Simulation summary

[r²SCAN+rVV10] rutile TiO2 with 2 Ti replaced by Al and 1 oxygen vacancy in a supercell of 16 formula units, lowest arrangement found, (110) film strained 50% of the way to the lattice of RuO2, space group Cm, the ideal rutile cell's axes a ≤ b (remark: not checked against measurements; the rutile cell can't hold a distortion that may lower it; for one orientation of the dopants; the cell is polar, so this may be a frozen ferroelectric's response; undoped rutile TiO2 comes out much too soft; includes local shifts around the defects): ionic contribution to the polarization based on formal charges = 13.8 μC/cm2
[PBEsol] rutile-based superlattice of TiO2 and SnO2 layered parallel to the (100) plane, 3 and 3 cation planes in turn, stress-free, space group P2, the ideal rutile cell's axes (remark: not checked against measurements; the cell is polar, so this may be a frozen ferroelectric's response; undoped rutile TiO2 comes out much too soft): ionic contribution to the polarization based on formal charges = 17.8 μC/cm2
[r²SCAN+rVV10] perovskite SrTiO3 with 1 In_Ti and 1 Ta_Ti substitutions in 8 formula units, lowest arrangement found, stress-free, space group P1, pseudocubic axes a ≤ b ≤ c (remark: not checked against measurements; functionals give different space groups; the cell is polar, so this may be a frozen ferroelectric's response; omits the quantum motion that keeps real SrTiO3 non-polar; includes local shifts around the defects): ionic contribution to the polarization based on formal charges = 12.4 μC/cm2
[LDA] perovskite SrTiO3 with 3 Y for Sr and 3 Al for Ti in 8 formula units, one quasi-random cell, stress-free, space group P1, pseudocubic axes a ≤ b ≤ c (remark: not checked against measurements; the cell is polar, so this may be a frozen ferroelectric's response; omits the quantum motion that keeps real SrTiO3 non-polar; includes local shifts around the defects): ionic contribution to the polarization based on formal charges = 8.1 μC/cm2
[r²SCAN+rVV10] perovskite SrTiO3 with 1 Ca for Ti and 1 O vacancy in 4 formula units, lowest arrangement found, stress-free, space group Cm, pseudocubic axes a ≤ b ≤ c (remark: not checked against measurements; the perovskite cell is partly reconstructed; an anion lies between two sites, so this means little; the cell is polar, so this may be a frozen ferroelectric's response; omits the quantum motion that keeps real SrTiO3 non-polar; includes local shifts around the defects): ionic contribution to the polarization based on formal charges = 33.8 μC/cm2
[PBEsol] perovskite BaTiO3:Ca (7 Ca_Ba per 8 f.u.), one quasi-random cell, stress-free, space group Pm, pseudocubic axes a ≤ b ≤ c (remark: not checked against measurements; the cell is polar, so this may be a frozen ferroelectric's response; includes local shifts around the defects): ionic contribution to the polarization based on formal charges = 33.3 μC/cm2
[r²SCAN+rVV10] SrTiO3 with the perovskite structure, (001) film clamped to the lattice of SrVO3, space group I4cm, pseudocubic axes a ≤ b (remark: not checked against measurements; the cell is polar, so this may be a frozen ferroelectric's response; omits the quantum motion that keeps real SrTiO3 non-polar): ionic contribution to the polarization based on formal charges = 15.8 μC/cm2
[LDA] Ruddlesden-Popper-type Sr3Ti2O7 with 1 La and 1 Sc substituting for Sr and Ti, respectively, per 2 formula units, lowest arrangement found, stress-free, space group P1, the ideal Ruddlesden-Popper cell's axes a ≤ b (remark: not checked against measurements; the cell is polar, so this may be a frozen ferroelectric's response; includes local shifts around the defects): ionic contribution to the polarization based on formal charges = 11.3 μC/cm2
[LDA] perovskite SrTiO3 with 1 Sc for Ti and 1 F for O in 4 formula units, lowest arrangement found, stress-free, space group Pm, pseudocubic axes a ≤ b ≤ c (remark: not checked against measurements; functionals disagree on how polar it is; the cell is polar, so this may be a frozen ferroelectric's response; omits the quantum motion that keeps real SrTiO3 non-polar; includes local shifts around the defects): ionic contribution to the polarization based on formal charges = 1.1 μC/cm2
[r²SCAN+rVV10] anatase polymorph of TiO2 with substitution of 1 Ti by Be and 2 O by F in every 16 formula units, lowest arrangement found, stress-free, space group P1, the ideal anatase cell's axes a ≤ b (remark: not checked against measurements; the cell is polar, so this may be a frozen ferroelectric's response; includes local shifts around the defects): ionic contribution to the polarization based on formal charges = 4.7 μC/cm2
[PBEsol] rutile TiO2 with 2 Ti replaced by Ga and 1 oxygen vacancy in a supercell of 8 formula units, lowest arrangement found, (001) film at +2% biaxial strain, space group P1, the ideal rutile cell's axes a ≤ b (remark: not checked against measurements; the cell is polar, so this may be a frozen ferroelectric's response; undoped rutile TiO2 comes out much too soft; includes local shifts around the defects): ionic contribution to the polarization based on formal charges = 12.1 μC/cm2
[LDA] anatase TiO2 with 1 La for Ti and 1 F for O in 16 formula units, lowest arrangement found, stress-free, space group Pm, the ideal anatase cell's axes a ≤ b (remark: not checked against measurements; the cell is polar, so this may be a frozen ferroelectric's response; includes local shifts around the defects): ionic contribution to the polarization based on formal charges = 2.6 μC/cm2
[PBEsol] perovskite SrTiO3:Ba (1 Ba_Sr per 4 f.u.), (001) film at +2% biaxial strain, space group Pm, pseudocubic axes a ≤ b (remark: not checked against measurements; functionals give different space groups; for one orientation of the dopants; the cell is polar, so this may be a frozen ferroelectric's response; omits the quantum motion that keeps real SrTiO3 non-polar; includes local shifts around the defects): ionic contribution to the polarization based on formal charges = 27.5 μC/cm2
[PBEsol] rutile-type TiO2 with 2 Ga on the Ti sublattice and 2 Cl on the O sublattice per 8-formula-unit cell, lowest arrangement found, stress-free, space group Cm, the ideal rutile cell's axes a ≤ b (remark: not checked against measurements; the cell is polar, so this may be a frozen ferroelectric's response; undoped rutile TiO2 comes out much too soft; includes local shifts around the defects): ionic contribution to the polarization based on formal charges = 23.0 μC/cm2
[r²SCAN+rVV10] rutile TiO2 with 2 Lu for Ti and 1 O vacancy in 16 formula units, lowest arrangement found, stress-free, space group P1, the ideal rutile cell's axes a ≤ b (remark: not checked against measurements; the rutile cell can't hold a distortion that may lower it; the cell is polar, so this may be a frozen ferroelectric's response; undoped rutile TiO2 comes out much too soft; includes local shifts around the defects): ionic contribution to the polarization based on formal charges = 10.3 μC/cm2
[PBEsol] rutile TiO2 with 1 Al_Ti and 1 Li_i per 8-f.u. cell, lowest arrangement found, stress-free, space group P1, the ideal rutile cell's axes a ≤ b (remark: not checked against measurements; the cell is polar, so this may be a frozen ferroelectric's response; undoped rutile TiO2 comes out much too soft; includes local shifts around the defects): ionic contribution to the polarization based on formal charges = 6.4 μC/cm2
[r²SCAN+rVV10] rutile TiO2 with 1 Ga for Ti and 1 V for Ti in 8 formula units, lowest arrangement found, stress-free, space group P1, the ideal rutile cell's axes a ≤ b (remark: not checked against measurements; the cell is polar, so this may be a frozen ferroelectric's response; undoped rutile TiO2 comes out much too soft; includes local shifts around the defects): ionic contribution to the polarization based on formal charges = 13.6 μC/cm2
[LDA] rutile-based superlattice of TiO2 and SnO2 layered parallel to the (100) plane, 3 and 1 cation planes in turn, stress-free, space group P2/m, the ideal rutile cell's axes (remark: not checked against measurements; functionals disagree on whether it's polar; undoped rutile TiO2 comes out much too soft): ionic contribution to the polarization based on formal charges = 0.0 μC/cm2
[r²SCAN+rVV10] anatase polymorph of TiO2 with substitution of 1 Ti by Dy and 1 O by F in every 8 formula units, lowest arrangement found, stress-free, space group Cm, the ideal anatase cell's axes a ≤ b (remark: not checked against measurements; the anatase cell is probably only metastable; the cell is polar, so this may be a frozen ferroelectric's response; includes local shifts around the defects): ionic contribution to the polarization based on formal charges = 5.1 μC/cm2
[PBEsol] anatase polymorph of TiO2 with substitution of 1 Ti by Bi and 1 O by F in every 8 formula units, lowest arrangement found, stress-free, space group P1, the ideal anatase cell's axes a ≤ b (remark: not checked against measurements; functionals give different space groups; the cell is polar, so this may be a frozen ferroelectric's response; includes local shifts around the defects): ionic contribution to the polarization based on formal charges = 6.9 μC/cm2
[r²SCAN+rVV10] perovskite BaZrO3 with 1 Ca for Ba in 8 formula units, stress-free, space group Pm, pseudocubic axes a ≤ b ≤ c (remark: not checked against measurements; the cell is polar, so this may be a frozen ferroelectric's response; includes local shifts around the defects): ionic contribution to the polarization based on formal charges = 8.4 μC/cm2
[LDA] TiO2 in its rutile form, (100) film strained 25% of the way to the lattice of RhO2, space group Pnnm, the ideal rutile cell's axes (remark: not checked against measurements; functionals disagree on whether it's polar; undoped rutile TiO2 comes out much too soft): ionic contribution to the polarization based on formal charges = 0.0 μC/cm2
[LDA] SrTiO3 with the perovskite structure, stress-free, space group I4/mcm, pseudocubic axes a ≤ b ≤ c (remark: not checked against measurements; functionals disagree on whether it's polar; the soft mode is very sensitive to the pseudopotentials; omits the quantum motion that keeps real SrTiO3 non-polar): ionic contribution to the polarization based on formal charges = 0.0 μC/cm2
[LDA] rutile TiO2 with 1 Ti replaced by Zn and 1 oxygen vacancy in a supercell of 12 formula units, lowest arrangement found, stress-free, space group Pm, the ideal rutile cell's axes a ≤ b (remark: not checked against measurements; the cell is polar, so this may be a frozen ferroelectric's response; undoped rutile TiO2 comes out much too soft; includes local shifts around the defects): ionic contribution to the polarization based on formal charges = 11.6 μC/cm2
[PBEsol] perovskite BaTiO3 with 1 Mg_Ti and 2 Ta_Ti substitutions in 8 formula units, lowest arrangement found, stress-free, space group Cm, pseudocubic axes a ≤ b ≤ c (remark: not checked against measurements; the cell is polar, so this may be a frozen ferroelectric's response; includes local shifts around the defects): ionic contribution to the polarization based on formal charges = 14.7 μC/cm2
[r²SCAN+rVV10] perovskite SrTiO3:Sn (3 Sn_Ti per 8 f.u.), one quasi-random cell, stress-free, space group P1, pseudocubic axes a ≤ b ≤ c (remark: not checked against measurements; functionals disagree on how polar it is; the cell is polar, so this may be a frozen ferroelectric's response; omits the quantum motion that keeps real SrTiO3 non-polar; includes local shifts around the defects): ionic contribution to the polarization based on formal charges = 6.8 μC/cm2
[r²SCAN+rVV10] SrTiO3–LaScO3 perovskite superlattice with (110) orientation, 1 and 1 cation planes in turn, stress-free, space group P21, pseudocubic axes a ≤ b (remark: not checked against measurements; the cell is polar, so this may be a frozen ferroelectric's response; omits the quantum motion that keeps real SrTiO3 non-polar): ionic contribution to the polarization based on formal charges = 10.0 μC/cm2
[PBEsol] anatase TiO2 with 1 Y for Ti and 1 Cl for O in 16 formula units, lowest arrangement found, stress-free, space group Pm, the ideal anatase cell's axes a ≤ b (remark: not checked against measurements; the cell is polar, so this may be a frozen ferroelectric's response; includes local shifts around the defects): ionic contribution to the polarization based on formal charges = 3.6 μC/cm2
[PBEsol] rutile TiO2, (110) film strained 50% of the way to the lattice of SnO2, space group Ima2, the ideal rutile cell's axes a ≤ b (remark: not checked against measurements; the cell is polar, so this may be a frozen ferroelectric's response; its symmetry isn't settled; undoped rutile TiO2 comes out much too soft): ionic contribution to the polarization based on formal charges = 40.0 μC/cm2
[PBEsol] rutile TiO2 with 1 Al for Ti and 1 F for O in 16 formula units, lowest arrangement found, stress-free, space group Cm, the ideal rutile cell's axes a ≤ b (remark: not checked against measurements; the cell is polar, so this may be a frozen ferroelectric's response; undoped rutile TiO2 comes out much too soft; includes local shifts around the defects): ionic contribution to the polarization based on formal charges = 6.6 μC/cm2
[r²SCAN+rVV10] Ruddlesden-Popper Sr3Ti2O7 with Sr-site Ba substitution (x = 4/2 per formula unit), lowest arrangement found, stress-free, space group Fmm2, the ideal Ruddlesden-Popper cell's axes a ≤ b (remark: not checked against measurements; functionals disagree on whether it's polar; the cell is polar, so this may be a frozen ferroelectric's response; includes local shifts around the defects): ionic contribution to the polarization based on formal charges = 8.8 μC/cm2
[PBEsol] (La, Ga) co-substituted perovskite CaTiO3 (2 La on Ca sites and 2 Ga on Ti sites per 8 formula units), one quasi-random cell, stress-free, space group Pm, pseudocubic axes a ≤ b ≤ c (remark: not checked against measurements; the perovskite cell's tilts and polarity may come from its cation order; the cell is polar, so this may be a frozen ferroelectric's response; includes local shifts around the defects): ionic contribution to the polarization based on formal charges = 2.5 μC/cm2